Si2CN4 (#41) | r²SCAN+rVV10 | formation energy -0.80 eV/atom
AlRb2BO4 (#216) | GW (G0W0@r²SCAN) | computed band gap 7.81 eV
Tc2RhO6 (#136) | r²SCAN | volume 10.8 Å³/atom
DyOF (R-3m), (0001) surface | r²SCAN (remark: 4f levels left out) | ionization potential 6.73 eV